crystal  method  remark  result
gold(001) in contact with yttrium oxide (110) (bixbyite structure)  r²SCAN+rVV10  this method failed a lab check: a work of adhesion's change between two substrates  work of separation 1.05 J m-2; W_adh (upper limit 2 × metal surface energy) 1.05 J m-2; equilibrium wetting angle θ_eq 104 degrees
pentatungsten trisilicide (100) [I4/mcm] deposited on silicon carbide (100) [F-43m]  r²SCAN+rVV10  this method failed a lab check: work of separation  work of separation 3.70 J m-2
P-3m1 Co2AlSi2(01-11) on P63/mmc MnAs(10-10)  r²SCAN+rVV10  -  work of separation 1.96 J m-2; minimum distance across the interface d_min 2.41 Å; work function difference (film minus the substrate) -0.283 eV
Fm-3m CaO(100) on Fm-3m Li2Se(110)  r²SCAN+rVV10  -  work of separation 0.459 J m-2; minimum distance across the interface d_min 1.88 Å; dipole-induced potential shift at the interface -1.22 eV
Zr₃O(10-11) [R-3c] deposited on diplatinum silicide (112) [I4/mmm]  r²SCAN+rVV10  -  work of separation 4.30 J m-2; minimum distance across the interface d_min 2.59 Å; work function difference (film minus the substrate) -2.29 eV
strontium zirconate (010) [Pnma] deposited on tellurium(10-10) [P3₁21]  r²SCAN+rVV10  -  work of separation 0.468 J m-2; minimum distance across the interface d_min 2.07 Å; dipole-induced potential shift at the interface -1.51 eV
aluminum(100) [Fm-3m] deposited on strontium molybdate (001) [I4₁/a]  r²SCAN+rVV10  this method failed a lab check: work of separation  work of separation 0.908 J m-2
TaMoN(001) [P4/nmm] deposited on calcium sulfide (100) [Fm-3m]  r²SCAN+rVV10  this method failed a lab check: work of separation  work of separation 0.662 J m-2
R-3m KLaTe2(10-14) on F-43m BP(110)  r²SCAN+rVV10  -  work of separation 0.762 J m-2; minimum distance across the interface d_min 2.39 Å; dipole-induced potential shift at the interface -1.32 eV
Ba₂ZrO₄(001) [I4/mmm] deposited on barium calcium tungstate (001) [I4/m]  r²SCAN+rVV10  -  work of separation 2.29 J m-2; minimum distance across the interface d_min 1.99 Å; dipole-induced potential shift at the interface -1.42 eV
CuAu(101) on KBr(001) (rock salt structure)  r²SCAN+rVV10  this method failed a lab check: a work of adhesion's change between two substrates  work of separation 0.480 J m-2; W_adh (upper limit 2 × metal surface energy) 0.475 J m-2; equilibrium wetting angle θ_eq 131 degrees
molybdenum trioxide (100) [Pnma] deposited on argon(110) [Fm-3m]  r²SCAN+rVV10  -  work of separation 0.112 J m-2; minimum distance across the interface d_min 3.16 Å; dipole-induced potential shift at the interface 0.126 eV
I-4 BAsO4(100) on P4/nmm BaHI(001)  r²SCAN+rVV10  -  work of separation 0.131 J m-2; minimum distance across the interface d_min 3.05 Å; dipole-induced potential shift at the interface -0.124 eV
BiTi₈O₇(010) [Cmmm] deposited on titanium disilicide (111) [Fddd]  r²SCAN+rVV10  -  work of separation 1.52 J m-2; minimum distance across the interface d_min 2.55 Å; work function difference (film minus the substrate) -1.34 eV
lead titanate (110) [Pm-3m] deposited on strontium yttrium oxide (001) [Pnma]  r²SCAN+rVV10  -  work of separation 1.74 J m-2; minimum distance across the interface d_min 1.90 Å; dipole-induced potential shift at the interface 0.878 eV
Fd-3m NdPt2(110) on Pnma YScO3(100)  r²SCAN+rVV10  this method failed a lab check: work of separation  work of separation 1.86 J m-2
lanthanum oxyfluoride (100) [P4/nmm] deposited on cobalt(II) fluoride (100) [P4₂/mnm]  r²SCAN+rVV10  -  work of separation 1.11 J m-2; minimum distance across the interface d_min 1.85 Å; dipole-induced potential shift at the interface -2.02 eV
zirconium dichloride (0001) [R3m] deposited on Ho₂O₂Se(0001) [P-3m1]  r²SCAN+rVV10  -  work of separation 0.306 J m-2; minimum distance across the interface d_min 3.20 Å; dipole-induced potential shift at the interface -0.210 eV
TaNi₂(001) [I4/mmm] deposited on ScPd₃(100) [Pm-3m]  r²SCAN+rVV10  -  work of separation 3.82 J m-2; minimum distance across the interface d_min 2.36 Å; work function difference (film minus the substrate) 0.452 eV
Co₂FeGa(111) [Fm-3m] deposited on tungsten disilicide (110) [I4/mmm]  r²SCAN+rVV10  -  work of separation 4.57 J m-2; minimum distance across the interface d_min 2.19 Å; work function difference (film minus the substrate) -0.217 eV
vanadium tetrasulfide (010) [C2/c] deposited on magnesium oxide (100) [Fm-3m]  r²SCAN+rVV10  -  work of separation 0.300 J m-2; minimum distance across the interface d_min 2.68 Å; dipole-induced potential shift at the interface 0.119 eV
rubidium calcium fluoride (110) [Pm-3m] deposited on gallium arsenide (110) [F-43m]  r²SCAN+rVV10  -  work of separation 0.804 J m-2; minimum distance across the interface d_min 1.92 Å; dipole-induced potential shift at the interface -1.48 eV
zirconium trialuminide (001) [I4/mmm] deposited on titanium trialuminide (001) [I4/mmm]  r²SCAN+rVV10  -  work of separation 3.29 J m-2; minimum distance across the interface d_min 2.59 Å; work function difference (film minus the substrate) -0.0737 eV
P4/nmm PbBrF(001) on I4/mmm Ca4Sb2O(001)  r²SCAN+rVV10  -  work of separation 0.387 J m-2; minimum distance across the interface d_min 3.03 Å; dipole-induced potential shift at the interface 0.648 eV